Simulation summary

| Compound | Symmetry | System | Theory | Remark | Result |
|---|---|---|---|---|---|
| α-alumina | - | point defect Mn_i, with the pure elements as reservoirs | rev-vdW-DF2 with HSE06 band edges | a lower state may be missing; not checked against measurements | formation energy with the Fermi level at midgap 5.61 eV; most stable charge state with the Fermi level at midgap 2 e |
| 2H-molybdenum disulfide | - | point defect Au_i, with the pure elements as reservoirs | r2SCAN+rVV10 with HSE06 band edges | a lower state may be missing; not checked against measurements | formation energy with the Fermi level at midgap 2.59 eV; most stable charge state with the Fermi level at midgap 1 e |
| 3C-SiC | F-43m | interstitial Ru, with the pure elements as reservoirs | rev-vdW-DF2 with HSE06 band edges | a lower state may be missing; not checked against measurements | formation energy with the Fermi level at midgap 6.44 eV; most stable charge state with the Fermi level at midgap 2 e |
| zinc-blende ZnSe | F-43m | Ge on Se's site, with the pure elements as reservoirs | r2SCAN with HSE06 band edges | not checked against measurements | formation energy with the Fermi level at midgap 3.96 eV; most stable charge state with the Fermi level at midgap 0.00 e |
| GeAsSe | Pnna | point defect Ru_i, with the pure elements as reservoirs | rev-vdW-DF2 with HSE06 band edges | a lower state may be missing; not checked against measurements | formation energy with the Fermi level at midgap 1.74 eV; most stable charge state with the Fermi level at midgap 0.00 e |
| ferroelectric orthorhombic hafnium oxide | - | point defect Y_Hf, with the pure elements as reservoirs | DFT-HSE06 | a hybrid suits this metal reservoir poorly; not checked against measurements | formation energy with the Fermi level at midgap 0.53 eV; most stable charge state with the Fermi level at midgap -1 e; formation energy E_f of the defect with charge +1 for a Fermi level at the top of the valence band 2.07 eV; formation energy E_f of the defect with charge -1 for a Fermi level at the top of the valence band 3.56 eV |
| magnesium oxide (MgO) | - | point defect Na_i, with the pure elements as reservoirs | DFT-HSE06 | a lower state may be missing; not checked against measurements | formation energy with the Fermi level at midgap 6.47 eV; most stable charge state with the Fermi level at midgap 1 e; formation energy E_f of the defect with charge +1 for a Fermi level at the top of the valence band 3.20 eV |
| B-tantalum pentoxide | - | point defect Ir_Ta, with the pure elements as reservoirs | r2SCAN with HSE06 band edges | not checked against measurements | formation energy with the Fermi level at midgap 9.02 eV; most stable charge state with the Fermi level at midgap -1 e |
| magnesium aluminate spinel | Fd-3m | point defect B_Al, with the pure elements as reservoirs | DFT-HSE06 | not checked against measurements | formation energy with the Fermi level at midgap 4.32 eV; most stable charge state with the Fermi level at midgap 0.00 e; formation energy E_f of the defect with charge +1 for a Fermi level at the top of the valence band 3.20 eV; formation energy E_f of the defect with charge 0 for a Fermi level at the top of the valence band 4.32 eV; formation energy E_f of the defect with charge -2 for a Fermi level at the top of the valence band 18.04 eV |
| rhombohedral antimony telluride | R-3m | point defect Hf_Sb, with the pure elements as reservoirs | rev-vdW-DF2 with HSE06 band edges | an unsure finite-size correction; not checked against measurements | formation energy with the Fermi level at midgap -1.52 eV; most stable charge state with the Fermi level at midgap 1 e |
| gamma-indium monoselenide | - | point defect Ru_i, with the pure elements as reservoirs | rev-vdW-DF2 with HSE06 band edges | a lower state may be missing; not checked against measurements | formation energy with the Fermi level at midgap 1.99 eV; most stable charge state with the Fermi level at midgap 0.00 e |
| fluorite calcium fluoride | - | point defect Ti_Ca, with the pure elements as reservoirs | DFT-HSE06 | a hybrid suits this metal reservoir poorly; not checked against measurements | formation energy with the Fermi level at midgap 1.32 eV; most stable charge state with the Fermi level at midgap 1 e; formation energy E_f of the defect with charge +2 for a Fermi level at the top of the valence band -7.18 eV; formation energy E_f of the defect with charge +1 for a Fermi level at the top of the valence band -3.40 eV; formation energy E_f of the defect with charge 0 for a Fermi level at the top of the valence band 2.55 eV; formation energy E_f of the defect with charge -2 for a Fermi level at the top of the valence band 21.22 eV |
| gallium antimonide (GaSb) | - | point defect Mo_i, with the pure elements as reservoirs | rev-vdW-DF2 with HSE06 band edges | an unsure finite-size correction; a lower state may be missing; not checked against measurements | formation energy with the Fermi level at midgap 3.43 eV; most stable charge state with the Fermi level at midgap 0.00 e |
| GaAl7N8 | Cm | Na on Al's site, an ordered alloy, on the 2a site with 4 N neighbours at a mean 1.90 Å, with the pure elements as reservoirs | rev-vdW-DF2 with HSE06 band edges | a lower state may be missing; not converged with the cell's size; not checked against measurements | formation energy with the Fermi level at midgap 5.65 eV; most stable charge state with the Fermi level at midgap -2 e |
| gallium phosphide (GaP) | - | point defect Si_P, with the pure elements as reservoirs | r2SCAN with HSE06 band edges | not checked against measurements | formation energy with the Fermi level at midgap 1.45 eV; most stable charge state with the Fermi level at midgap -1 e |
| ordered Hf0.5Zr0.5O2 | Cmmm | point defect Er_Hf, with the pure elements as reservoirs | DFT-HSE06 | a lower state may be missing; a hybrid suits this metal reservoir poorly; the guest's 4f shell is frozen; not checked against measurements | formation energy with the Fermi level at midgap 1.04 eV; most stable charge state with the Fermi level at midgap -1 e; formation energy E_f of the defect with charge +1 for a Fermi level at the top of the valence band 3.06 eV; formation energy E_f of the defect with charge 0 for a Fermi level at the top of the valence band 3.36 eV; formation energy E_f of the defect with charge -1 for a Fermi level at the top of the valence band 3.70 eV |